DFT results

At the r2SCAN+rVV10 with HSE06 band edges level, a BaPdS2 (010)/GaSe (0001) (P63/mmc) junction, coincidence cell 2 shows a valence band offset Ev(BaPdS2) − Ev(GaSe) of 0.894 eV and a conduction band offset Ec(BaPdS2) − Ec(GaSe) of 0.303 eV.